According to DD-PBE0 on HSE06 geometries, a substitutional gallium impurity at the hafnium site neighboring a missing oxygen atom (Ga<sub>Hf</sub>–V<sub>O</sub>) in ordered Hf<sub>0.5</sub>Zr<sub>0.5</sub>O<sub>2</sub> (#7) (polar orthorhombic phase, Hf and Zr in alternate (001) planes, charge -2, spin 1/2, on the O site with 2 Hf and 1 Zr at a mean 2.11 Å, about C1 symmetry, nucleus: Zr with 7 O at 2.04 to 2.25 Å, 3.52 Å from the atom with the most spin) has a net spin on the atom (in its Voronoi cell) of 0.012 electrons.

At the DD-PBE0 on HSE06 geometries level, a substitutional gallium dopant neighboring manganese at an interstitial site (Ga<sub>Si</sub>–Mn<sub>i</sub>) in diamond cubic Si (#227) (charge 0, spin 2, about Cs symmetry, nucleus: Si with 4 Si at 2.33 to 2.42 Å and 1 Mn at 2.49 Å, 2.49 Å from the atom with the most spin, mean of 2 alike) shows a net spin on the atom (in its Voronoi cell) of 0.052 electrons.

According to HSE06, a substitutional iron impurity at the silicon site (Fe<sub>Si</sub>) in 3C-SiC (3C polytype, charge +1, spin 1/2, about D2d symmetry, nucleus: Si with 4 C at 1.88 to 1.89 Å, 5.34 Å from the atom with the most spin, mean of 4 alike) (remark: the ground state is unsure; may be spin-contaminated) has a net spin on the atom (in its Voronoi cell) of 0.000 electrons.

At the r2SCAN on HSE06 geometries level, a substitutional calcium impurity at the yttrium site neighboring a missing oxygen atom (Ca<sub>Y</sub>–V<sub>O</sub>) in cubic Y<sub>2</sub>O<sub>3</sub> (charge 0, spin 1/2, on the Y site with 6 O at a mean 2.28 Å, about C1 symmetry, nucleus: Y with 5 O at 2.22 to 2.30 Å, with the most spin) shows a net spin on the atom (in its Voronoi cell) of 0.227 electrons.

According to PBEsol on HSE06 geometries, a substitutional carbon impurity at the oxygen site neighboring a substitutional silicon impurity at the gallium site (C<sub>O</sub>–Si<sub>Ga</sub>) in monoclinic Ga<sub>2</sub>O<sub>3</sub> (charge 0, spin 1/2, on the Ga site with 4 O at a mean 1.84 Å and the O site with 3 Ga at a mean 1.87 Å, about C1 symmetry, nucleus: Si with 3 O at 1.67 to 1.68 Å and 1 C at 1.77 Å, part of the defect, 1.77 Å from the atom with the most spin) has a net spin on the atom (in its Voronoi cell) of 0.031 electrons.

At the HSE06 level, a substitutional sulfur impurity at the phosphorus site neighboring a substitutional sulfur impurity at the phosphorus site (S<sub>P</sub>–S<sub>P</sub>) in zinc blende GaP (charge +1, spin 1/2, about C2v symmetry, nucleus: Ga with 2 P at 2.39 to 2.40 Å and 2 S at 2.53 Å, with the most spin) (remark: this charge is never the stable one) shows a net spin on the atom (in its Voronoi cell) of 0.322 electrons, a net s spin on the atom (in its PAW sphere) of 0.220 electrons, a net p spin on the atom (in its PAW sphere) of 0.083 electrons and a net d spin on the atom (in its PAW sphere) of -0.001 electrons.

According to DD-PBE0 on HSE06 geometries, Al on Si's site next to P on Si's site in HfSiO4 (I41/amd) (charge -1, spin 1/2, about C1 symmetry, nucleus: Si with 4 O at 1.62 to 1.63 Å, 5.5 Å from the atom with the most spin) (remark: this charge is never the stable one) has a net spin on the atom (in its Voronoi cell) of 0.001 electrons.

At the DD-PBE0 on HSE06 geometries level, a substitutional germanium impurity at the aluminum site neighboring a substitutional titanium impurity at the aluminum site (Ge<sub>Al</sub>–Ti<sub>Al</sub>) in 2H-AlN (charge +1, spin 1/2, about Cs symmetry, nucleus: Ti with 4 N at 1.95 to 2.11 Å, part of the defect and with the most spin) shows a net spin on the atom (in its Voronoi cell) of 0.866 electrons.

According to HSE06, a substitutional sulfur impurity at the oxygen site (S<sub>O</sub>) in monoclinic ZrO<sub>2</sub> (charge -1, spin 1/2, on the O site with 3 Zr at a mean 2.09 Å, about C1 symmetry, nucleus: Zr with 7 O at 2.03 to 2.32 Å, 4.0 Å from the atom with the most spin) has a net spin on the atom (in its Voronoi cell) of 0.026 electrons, a net s spin on the atom (in its PAW sphere) of 0.002 electrons and a net d spin on the atom (in its PAW sphere) of 0.020 electrons.

According to r2SCAN on HSE06 geometries, a substitutional carbon impurity at the oxygen site neighboring a substitutional tin impurity at the hafnium site (C<sub>O</sub>–Sn<sub>Hf</sub>) in m-HfO<sub>2</sub> (charge -1, spin 1/2, on the O site with 4 Hf at a mean 2.20 Å, about C1 symmetry, nucleus: Hf with 6 O at 2.03 to 2.28 Å and 1 C at 2.24 Å, 2.24 Å from the atom with the most spin) (remark: this charge is never the stable one) has a net spin on the atom (in its Voronoi cell) of 0.033 electrons.

At the DD-PBE0 on HSE06 geometries level, a substitutional nitrogen impurity at the oxygen site neighboring a substitutional zirconium impurity at the lanthanum site (N<sub>O</sub>–Zr<sub>La</sub>) in hexagonal La<sub>2</sub>O<sub>3</sub> (charge +3, spin 1/2, on the O site with 4 La at a mean 2.39 Å, about C1 symmetry, nucleus: La with 7 O at 2.31 to 2.94 Å and 1 N at 2.70 Å, 2.7 Å from the atom with the most spin) shows a net spin on the atom (in its Voronoi cell) of 0.021 electrons.

According to PBEsol on HSE06 geometries, a substitutional aluminum impurity at the tin site neighboring a substitutional indium impurity at the tin site (Al<sub>Sn</sub>–In<sub>Sn</sub>) in rutile SnO<sub>2</sub> (#136) (charge -1, spin 1/2, about Cs symmetry, nucleus: Sn with 6 O at 2.01 to 2.18 Å, 2.18 Å from the atom with the most spin) has a net spin on the atom (in its Voronoi cell) of -0.006 electrons.

At the PBEsol on HSE06 geometries level, a substitutional mercury dopant (Hg<sub>Ge</sub>) in Ge-I (at the measured lattice, charge 0, spin 1, about C3v symmetry, nucleus: Ge with 4 Ge at 2.44 to 2.46 Å, 4.01 Å from the atom with the most spin, mean of 6 alike) (remark: the ground state is unsure; probably depends on the cell's size; sensitive to the k-mesh) shows a net spin on the atom (in its Voronoi cell) of 0.033 electrons.

At the DD-PBE0 on HSE06 geometries level, interstitial Ta in zinc-blende GaAs (F-43m) (charge +1, spin 1, about C3v symmetry, nucleus: Ga with 4 As at 2.44 to 2.45 Å, 4.7 Å from the atom with the most spin, mean of 6 alike) shows a net spin on the atom (in its Voronoi cell) of 0.008 electrons.

According to HSE06, a substitutional gold impurity at the silicon site (Au<sub>Si</sub>) in zinc blende Si<sub>0.5</sub>Ge<sub>0.5</sub> (an ordered alloy, charge +1, spin 1, about C1 symmetry, nucleus: Si with 4 Ge at 2.38 to 2.41 Å, 3.96 Å from the atom with the most spin, mean of 2 alike) (remark: the ground state is unsure) has a net spin on the atom (in its Voronoi cell) of 0.039 electrons, a net s spin on the atom (in its PAW sphere) of 0.001 electrons, a net p spin on the atom (in its PAW sphere) of 0.012 electrons and a net d spin on the atom (in its PAW sphere) of 0.003 electrons.

According to r2SCAN on HSE06 geometries, a substitutional nitrogen impurity at the phosphorus site neighboring a missing phosphorus atom (N<sub>P</sub>–V<sub>P</sub>) in zinc blende InP (#216) (charge 0, spin 1/2, about C1 symmetry, nucleus: In with 1 N at 2.25 Å and 2 P at 2.64 Å, with the most spin) (remark: this charge is never the stable one) has a net spin on the atom (in its Voronoi cell) of 0.345 electrons.

At the PBEsol on HSE06 geometries level, a substitutional germanium impurity at the silicon site neighboring a substitutional zirconium impurity at the silicon site (Ge<sub>Si</sub>–Zr<sub>Si</sub>) in quartz (SiO<sub>2</sub>) (#154) (charge -1, spin 1/2, about C1 symmetry, nucleus: Si with 4 O at 1.59 to 1.64 Å, 3.08 Å from the atom with the most spin) (remark: a lower, rearranged state exists) shows a net spin on the atom (in its Voronoi cell) of 0.010 electrons.

At the r2SCAN on HSE06 geometries level, a substitutional iridium impurity at the aluminum site (Ir<sub>Al</sub>) in alpha-Al<sub>2</sub>O<sub>3</sub> (charge -1, spin 1/2, about C1 symmetry, nucleus: O with 4 Al at 1.80 to 2.02 Å, 4.3 Å from the atom with the most spin) shows a net spin on the atom (in its Voronoi cell) of 0.005 electrons.

At the DD-PBE0 on HSE06 geometries level, a substitutional manganese impurity at the titanium site (Mn<sub>Ti</sub>) in anatase TiO<sub>2</sub> (charge 0, spin 3/2, about D2d symmetry, nucleus: Mn with 6 O at 1.89 to 1.90 Å, part of the defect and with the most spin) shows a net spin on the atom (in its Voronoi cell) of 2.835 electrons.